First-principles data

At the r2SCAN+rVV10 level, trimethyl(pyrrolidino)silane adsorbed on Ru(0001), with a full layer of H in fcc hollows (coverage 0.99 per nm², intact) shows a shortest nonbonded distance from adsorbate H to surface Ru of 2.84 Å, a largest change in Si-N bond length on adsorption of 0.022 Å and a largest change in C-N bond length on adsorption of 0.010 Å.